Calculated properties

crystal & space group & case & functional & remark & result \\
\hline
amorphous oxide of In and Zn in the atomic ratio 5:1 & - & O atom (bonded to 3 In; 2.61 Å from the defect) at two interstitial H from a split H2 (charge 0; as one H on metal and a hydroxyl; the metals nearest to either H are In at 1.8 Å, Zn at 2.3 Å, In at 2.6 Å, In at 2.8 Å and In at 3.2 Å) & HSE06 on r2SCAN geometries & such values missed their lab check; a learned potential made the glass & quadrupole coupling C_Q of ¹⁷O 4.82 MHz \\
silicon (100)-(2×1) surface with one OH group and one hydrogen atom per dimer and the groups lined up on one side of the row & - & band of the Si-H stretch of SiH bonded to three Si (one mode per cell) at the reacting site before the step O-H* + O-HfCl3* → (O)2HfCl2* + HCl (earlier: HfCl4 binds at O-H and loses Cl as HCl), 1.2 nm² cell & PBEsol & - & harmonic wavenumber 2120 cm-1 \\
wurtzite AlN with In on 16.7% of the cation sites and La on 16.7% of the cation sites & - & stress-free, one quasi-random Al32In8La8N48 cell & r2SCAN & - & longitudinal sound speed along c at open circuit 7.75 km/s \\
a 5-atom Pt cluster on bare NiAl(110) & - & lowest flat-lying form & r2SCAN+rVV10 & - & shortest Pt-Pt distance within the cluster 2.68 Å; shortest distance to a surface Al atom 2.40 Å; net Bader charge on the cluster -5.08 e; net Hirshfeld spin moment on the cluster 0.0 μB; adhesion energy against the free cluster frozen in this shape (positive if bound) 17.12 eV \\
gaseous MoCl2(CO) & - & name: carbonyldichloromolybdenum & binary-encounter-Bethe (BEB) theory on G0W0 levels//ωB97X-D3(BJ) & not checked against measurements; a ground state's spin is unsure & peak total electron-impact ionization cross section 15.4 Å²; electron energy at the peak of the ionization cross section 72 eV \\
amorphous mixed oxide of indium, gallium and zinc in the atomic proportions 5:1:6 & - & O atom (bonded to 4 Zn; 3.28 Å from the defect) at interstitial H (charge -1; as H on metal; nearest metals Zn at 1.7 Å, Zn at 1.8 Å, Zn at 2.9 Å, Zn at 2.9 Å and In at 3.1 Å) & r2SCAN & such values missed their lab check; a learned potential made the glass; usually not the lowest form at this charge & quadrupole coupling C_Q of ¹⁷O -2.12 MHz; field-gradient asymmetry η 0.77 \\
aqueous-phase hydrolysis of the Si-Ge linkage by H3O⁺ in the Si(GeH3)2(OH)-GeH3 cluster representing SiGe & - & 3 further explicit waters, etchant at 1 mol/L, direct path with no adduct & r2SCAN-D4/SMD//B3LYP-D4 & this method missed its lab check; the change with temperature is unreliable; probably too high, as the hydronium must stay beside the bond; ωB97M-V's barriers for Ge and SiGe are far above those from measured etch rates & log10 of the Eyring rate per bond in s⁻¹ (80 °C, 1 mol/L of etchant) -9.4; log10 of the Eyring rate per bond in s⁻¹ (160 °C, 1 mol/L of etchant) -7.3 \\
amorphous In-Ga-Zn oxide (In:Ga:Zn = 1:4:1) & - & O atom (bonded to 3 Ga at 1.88 to 2.00 Å), defect-free, quenched sample 3 & r2SCAN with semicore states & such values missed their lab check; a learned potential made the glass & quadrupole coupling C_Q of ¹⁷O 4.35 MHz \\
ordered Mg0.25Zn0.75Se & P-43m, cubic & calcium-on-zinc substitution, an ordered alloy & HSE06 & - & only stable charge 0.00 e \\
AlH(CH3) adsorbate on the IrAl(110) slab with mixed Al–Ir termination and a pre-existing adlayer of 7.8 CH3 units per nm² & - & 1.02 nm² cell & optB88-vdW//rev-vdW-DF2 & the same calculation in rev-vdW-DF2 missed its lab check on clean surfaces; the surface itself rearranges; the layer rearranges into a higher form than its reference, and a lower one may exist & formation energy (against Al(s) and CH4(g)) 0.01 eV \\
(0001)-oriented β-Si3N4 with 6.0 NH2 and 6.0 NH surface species per nm² & - & band of the bend of NH bonded to Ru and Si (mixed with the bend of NH bonded to two Si; rock of CH2 bonded to two C; the lower in wavenumber of 2 such; one mode per cell) at the reacting site after the step N-H* + Ru(EtCp)(dmpd) → N-Ru(EtCp)* + Hdmpd (dmpd = 2,4-dimethylpentadienyl), 1.5 nm² cell & r2SCAN+rVV10 & not checked against measurements; the product may have lower forms & infrared intensity (per cell, field normal to the surface) 0.1 km/mol \\
one H substituting for O in amorphous In-Ga-Sn oxide (In:Ga:Sn = 1:1:1) & - & - & HSE06 & a learned potential made the glass; not checked against measurements & standard deviation over sites of the reaction energy per H of filling the vacancy from H2 gas (charge 0 when empty and +1 when filled, Fermi level at the conduction band minimum) 0.51 eV; standard deviation over sites of the reaction energy per H of filling the vacancy from H2 gas (charge +2 when empty and +1 when filled, Fermi level at the conduction band minimum) 0.34 eV \\
a-InGaZnO4 slab with a surface OH concentration of 6.9 per nm² & - & reaction O-SiMe2(NMe2)* + H2O → O-SiMe2(OH)* + HNMe2 (co-reactant's ligand exchange; following O-H* + SiMe2(NMe2)2 → O-SiMe2(NMe2)* + HNMe2; the grafted Si is bonded to one O of the surface), 1.16 nm² cell & rev-vdW-DF2//r2SCAN+rVV10 & not checked against measurements; includes a rearrangement after desorption; one patch of a glass that a learned potential made; the by-product is still bonded & desorption energy of the gaseous product -0.51 eV \\
Al(111) with no preadsorbed species & - & band of the rock of CH3 bonded to N (mixed with the motion of the slab's own bonds; Al-N stretch of N bonded to Al and two C; the 4th highest in wavenumber of 4 such; one mode per cell) at the reacting site after the step SiMe3(NMe2) → SiMe3* + NMe2*, 1.1 nm² cell & r2SCAN+rVV10 & the product may have lower forms & share of the named motion in the band 26 % \\
gaseous MoCpBr2 & - & name: dibromo(cyclopentadienyl)molybdenum & CCSD(T)//ωB97X-D3(BJ) & not checked against measurements & vertical ionization energy 7.44 eV; adiabatic ionization energy 7.21 eV; vertical electron affinity 1.72 eV; adiabatic electron affinity 1.94 eV; anion vertical detachment energy 2.07 eV \\
diffusion of the interstitial O along the coincidence interface of tetragonal MoSi2(110) with N-terminated wurtzite AlN(000-1) & - & matched at 4:9 surface cells, rotated by 0.1°, AlN strained by -2.8% and -3.1% & PBEsol & the same calculation in r2SCAN missed its lab check; an idealized interface & migration barrier (along [-111]) 1.18 eV; migration barrier (in the plane, perpendicular to [-111]) 1.18 eV; migration barrier in the easiest direction minus the bulk's 0.31 eV; migration barrier in the easiest direction minus the bulk's, plus the segregation energy -3.80 eV \\
thermal ALD of MoSi2 on Mo/Si-terminated tetragonal MoSi2(110) from MoBr4, then SiH4, then H2 & - & doses: 10 Pa for 2 s then 100 Pa for 10 s then 100 Pa for 10 s, with 5 s purges & a mean-field microkinetic model on RPBE//rev-vdW-DF2 (worse than guessing on published processes) & this model missed its lab check; growth from the precursor alone may be false; no growth of MoSi2; that may be false, as this functional puts deposition too far uphill & net Mo growth per cycle (100 °C) 0.00 atoms/nm²; net Si growth per cycle (100 °C) 0.00 atoms/nm² \\
substitutional Cl at the O site in a-InGaZnO with In:Ga:Zn = 1:1:2 & - & at an O site originally bonded to Zn at 1.93 Å, Zn at 2.01 Å, In at 2.08 Å, Zn at 2.11 Å, Fermi level at the conduction band minimum, against ½Cl2 and ½O2 & HISS & a learned potential made the glass; not checked against measurements; one site in one model; includes a lasting rearrangement of the glass & formation energy (charge +1) 1.55 eV \\
Si vacancy near the interface of nitrided SiO2 on Si(110) & - & 2.7 Å into the Si from interface 1, at a site bonded to 4 Si & r2SCAN & one site in one model; one charge is only metastable; the defect moves or rebonds away from this site; includes a wider rearrangement of the stack; its rebonding leaves an atom further out short of a bond; the same calculation in HSE06 missed its lab check & transition level above valence band of Si (0/-1) 0.87 eV \\
initially bare hexagonal La2O3(0001), after replacing 0.8 O per nm² by 2 Br each & - & reaction O(surface) + Br2(g) → 2 Br(surface) + 1/2 O2(g), 1.20 nm² cell & rev-vdW-DF2//r2SCAN+rVV10 & not checked against measurements & mean reaction energy (from zero up to this coverage) -0.88 eV \\
aq. H2SO5 oxidation of Si(GeH3)2(OH)-GeH3 (Si-Ge bond, SiGe cluster model) & - & 3 further explicit waters, etchant at 1 mol/L, its parts already together, multistep oxidation & PBE0-D3(BJ)/SMD//B3LYP-D4 & this method missed its lab check; in ωB97M-V/SMD it lies below a neighboring minimum, so is no barrier from that side & Gibbs energy of the first transition state relative to the separated reactants (Si-O forms and 2 H transfers, 25 °C) 67.9 kJ/mol \\
product complex of the gas-phase ligand exchange Ru(Me-amd)2(CO)2 + SiH2I2 → Ru(Me-amd)I(CO)2 + SiH2IN(C(CH3)(NCH3))(CH3) & - & singlet; Me-amd: N,N'-dimethylacetamidinate & PBE0-D3(BJ)//ωB97X-D3(BJ) & not checked against measurements & enthalpy at 298 K relative to the separated reactants -122.9 kJ/mol \\
AlN & - & complex formed by a nitrogen self-interstitial and a hafnium-on-aluminum substitution, in its lowest form at each charge & DD-r2SCAN & not checked against measurements & lowest principal value of the elastic dipole (positive if it expands the crystal) (charge 0) 12.5 eV; middle principal value of the elastic dipole (positive if it expands the crystal) (charge 0) 29.3 eV; highest principal value of the elastic dipole (positive if it expands the crystal) (charge 0) 30.2 eV \\
initially bare Cu(111), then modified (added I: 1.5 per nm²) & - & recoil ejection of I from the surface, kick along the outward normal to the I atom, which has 3 I-Cu bonds to the surface and is outermost, 0.66 nm² cell at 0 K, one trajectory after a recoil of 3.231 eV & r2SCAN molecular dynamics & - & gain in potential energy (at 24.49 fs) 0.50 eV; gain in potential energy (at 53.04 fs) 1.28 eV; gain in potential energy (at 87.46 fs) 1.98 eV; gain in potential energy (at 123.33 fs) 2.39 eV; gain in potential energy (at 177.14 fs) 2.62 eV \\
gas-phase dissociative electron attachment e⁻ + TiH(vinyl)3 → Ti(vinyl)3 + H⁻ & - & - & CCSD(T)//ωB97X-D3(BJ) & not checked against measurements; some of this molecule's thresholds have a large triples correction & thermochemical threshold energy at 0 K 1.88 eV \\
rutile MgF2 & - & erbium-on-magnesium substitution & HSE06 & a lower state may be missing; a charge may not be stable; the host's gap may be too narrow; this method missed its lab check; 4f levels left out & transition level above valence band (0/-1) 9.42 eV; transition level below conduction band (0/-1) 0.05 eV \\
amorphous mixed oxide of indium, gallium and zinc in the atomic proportions 2:3:1 & - & O atom (neighbours Ga at 1.80 Å (which has 5 O), In at 2.03 Å (6 O), In at 2.11 Å (6 O); 3.92 Å from the defect) at an O vacancy (charge 0; the missing O was bonded to 1 In, 1 Ga and 2 Zn; nearest metals Ga at 1.3 Å, Zn at 1.8 Å, Zn at 1.9 Å, In at 2.4 Å and In at 3.3 Å) & r2SCAN with a full core hole & such values missed their lab check; a learned potential made the glass & shift of the onset of the O K-edge absorption (relative to the same atom without the defect) -0.26 eV; shift of the centroid of the O K-edge absorption (relative to the same atom without the defect) -0.30 eV \\
monoclinic HfO2 & P21/c, monoclinic & complex formed by interstitial lithium and a scandium-on-hafnium substitution, charge +1, spin 1/2, about C1 symmetry, nucleus: Sc with 7 O at 2.04 to 2.27 Å and 1 Li at 2.43 Å, part of the defect, 2.19 Å from the atom with the most spin & PBEsol on HSE06 geometries & transition-metal guests' couplings missed their lab check & isotropic ⁴⁵Sc hyperfine coupling a -7.15 MHz; axial ⁴⁵Sc hyperfine coupling b (A∥ = a + 2b) 0.29 MHz \\
bare (111)-oriented rhodium surface & - & ordered monolayer of the phosphonic acid C7H9O3P (R-PO(OH)2 → RPO3H* + ½ H2, R = benzyl), 4.6 molecules per nm², 2 per cell & rev-vdW-DF2 & this kind of calculation missed its lab check; such changes were mostly too negative & change in work function on coating -1.87 eV \\
amorphous oxide of In and Ga in the atomic ratio 1:2 & - & 13 O atoms (those within 4 Å of the defect) at an O vacancy (charge +2; the missing O was bonded to 2 In and 1 Ga; nearest metals Ga at 2.1 Å, In at 2.2 Å, In at 2.4 Å, Ga at 2.9 Å and Ga at 3.4 Å) & r2SCAN & not checked against measurements; a learned potential made the glass; without the cell's charged background, about 0.2 eV higher per unit of positive charge & mean initial-state O 1s binding-energy shift (relative to the same atoms without the defect) 0.06 eV \\
a-Ga2O3 & - & one Ar atom, at one cell's bottleneck, in a ring of 5 Ga and 5 O atoms, centred 1.12 Å from the nearest atom of the undisturbed glass, closest contact Ar to O 2.57 Å, at the transition state & r2SCAN+rVV10 & a learned potential made the glass; bonds of the glass change; a lower path may be missing & harmonic wavenumber of the guest with the glass held still (highest mode) 290 cm-1; harmonic wavenumber of the guest with the glass held still (2nd highest mode) 250 cm-1 \\
ordered Hf0.5Zr0.5O2 & Pc, monoclinic & chromium-on-hafnium substitution, net spin 3 μB at charge -1 and 4 μB at charge -2 & DD-r2SCAN & such values missed their lab check & vertical emission energy if radiative (electron capture at charge -1) 0.25 eV; vertical photoionization energy (electron release from charge -2) 3.19 eV \\